Simulation summary

According to ωB97M-V//ωB97X-D3(BJ), gaseous Rh(NH2)3 (name: triamidorhodium) has a Rh 5s share of the extra electron's orbital in the relaxed anion of 9 % and a N 2s share of the extra electron's orbital in the relaxed anion of 6 %.